1. La4YMg2 (space group R-3m): r2SCAN meta-GGA unscreened Drude plasma frequency ħω_p 2.67 eV, minimum unscreened plasma energy over polarizations 2.39 eV, ħω of the lowest plasmon 10.30 eV, Q_LSP (−ε′/ε″) at 633 nm 0.58, solar absorptance of an opaque sample 34 %, T_vis of a 10 nm film 24 %
2. Ti3PO2 (space group P-3m1): r2SCAN meta-GGA unscreened Drude plasma frequency ħω_p 2.75 eV, ħω of the lowest plasmon 16.00 eV, Q_LSP (−ε′/ε″) at 633 nm 0.77, solar absorptance of an opaque sample 32 %, T_vis of a 10 nm film 32 %, ⟨ε2^inter⟩ (800–2500 nm) 56
3. Ba3Pd2Ga3 (space group Cmcm): r2SCAN meta-GGA unscreened Drude plasma frequency ħω_p 2.86 eV, minimum unscreened plasma energy over polarizations 2.03 eV, ħω of the lowest plasmon 9.78 eV, Q_LSP (−ε′/ε″) at 633 nm 0.43, solar absorptance of an opaque sample 42 %, T_vis of a 10 nm film 38 %
4. Nb2RhPd6 (space group C2/m): r2SCAN meta-GGA unscreened Drude plasma frequency ħω_p 3.33 eV, minimum unscreened plasma energy over polarizations 2.92 eV, ħω of the lowest plasmon 9.54 eV, solar absorptance of an opaque sample 37 %, T_vis of a 10 nm film 13 %, width of the photon-energy range with hyperbolic dispersion 0.00 eV
5. La3Ag4P4O2 (space group I4/mmm): r2SCAN meta-GGA unscreened Drude plasma frequency ħω_p 2.47 eV, minimum unscreened plasma energy over polarizations 0.54 eV, ħω of the lowest plasmon 1.10 eV, width of the transparent region above the plasmon frequency 0.57 eV, solar absorptance of an opaque sample 62 %, T_vis of a 10 nm film 40 %
6. Ba3Ni2Sn7 (space group Cmmm): r2SCAN meta-GGA unscreened Drude plasma frequency ħω_p 3.70 eV, minimum unscreened plasma energy over polarizations 2.37 eV, ħω of the lowest plasmon 11.58 eV, Q_LSP (−ε′/ε″) at 633 nm 0.06, solar absorptance of an opaque sample 41 %, T_vis of a 10 nm film 27 %
7. Rh2NiSi (space group Fm-3m): r2SCAN meta-GGA unscreened Drude plasma frequency ħω_p 1.91 eV, ħω of the lowest plasmon 19.19 eV, solar absorptance of an opaque sample 42 %, T_vis of a 10 nm film 19 %, ⟨ε2^inter⟩ (800–2500 nm) 38
8. La5Cu2Ga5 (space group C2/m): r2SCAN meta-GGA unscreened Drude plasma frequency ħω_p 2.58 eV, minimum unscreened plasma energy over polarizations 1.91 eV, ħω of the lowest plasmon 12.58 eV, Q_LSP (−ε′/ε″) at 633 nm 0.18, solar absorptance of an opaque sample 41 %, T_vis of a 10 nm film 29 %
9. CoNi2Ga4 (space group I4/mmm): r2SCAN meta-GGA unscreened Drude plasma frequency ħω_p 6.22 eV, minimum unscreened plasma energy over polarizations 5.95 eV, ħω of the lowest plasmon 15.36 eV, solar absorptance of an opaque sample 41 %, T_vis of a 10 nm film 31 %, width of the photon-energy range with hyperbolic dispersion 0.00 eV
10. La2Pt3AgAl4 (space group P-4m2): r2SCAN meta-GGA unscreened Drude plasma frequency ħω_p 4.25 eV, minimum unscreened plasma energy over polarizations 2.84 eV, ħω of the lowest plasmon 13.27 eV, Q_LSP (−ε′/ε″) at 633 nm 0.58, solar absorptance of an opaque sample 37 %, T_vis of a 10 nm film 34 %
11. LaMnRuGe2 (space group I-4m2): r2SCAN meta-GGA unscreened Drude plasma frequency ħω_p 3.23 eV, minimum unscreened plasma energy over polarizations 2.98 eV, ħω of the lowest plasmon 15.25 eV, solar absorptance of an opaque sample 50 %, T_vis of a 10 nm film 26 %, width of the photon-energy range with hyperbolic dispersion 0.00 eV
12. MgNiIn2 (space group Cmcm): r2SCAN meta-GGA unscreened Drude plasma frequency ħω_p 5.50 eV, minimum unscreened plasma energy over polarizations 4.45 eV, ħω of the lowest plasmon 12.38 eV, solar absorptance of an opaque sample 35 %, T_vis of a 10 nm film 16 %, width of the photon-energy range with hyperbolic dispersion 0.00 eV
13. La4Ir7Ge6 (space group Im-3m): r2SCAN meta-GGA unscreened Drude plasma frequency ħω_p 2.50 eV, ħω of the lowest plasmon 15.15 eV, solar absorptance of an opaque sample 51 %, T_vis of a 10 nm film 17 %, ⟨ε2^inter⟩ (800–2500 nm) 17
14. Rh4Ir2Pt3 (space group C2/m): r2SCAN meta-GGA unscreened Drude plasma frequency ħω_p 6.95 eV, minimum unscreened plasma energy over polarizations 6.46 eV, Q_LSP (−ε′/ε″) at 633 nm 1.0, solar absorptance of an opaque sample 18 %, T_vis of a 10 nm film 11 %, width of the photon-energy range with hyperbolic dispersion 0.00 eV
15. Sr2Ni3GaGe4 (space group P-4m2): r2SCAN meta-GGA unscreened Drude plasma frequency ħω_p 4.58 eV, minimum unscreened plasma energy over polarizations 3.32 eV, ħω of the lowest plasmon 14.40 eV, Q_LSP (−ε′/ε″) at 633 nm 0.31, solar absorptance of an opaque sample 42 %, T_vis of a 10 nm film 39 %
16. HfCrIr2 (space group P4/mmm): r2SCAN meta-GGA unscreened Drude plasma frequency ħω_p 4.59 eV, minimum unscreened plasma energy over polarizations 4.04 eV, ħω of the lowest plasmon 13.96 eV, solar absorptance of an opaque sample 44 %, T_vis of a 10 nm film 22 %, width of the photon-energy range with hyperbolic dispersion 0.00 eV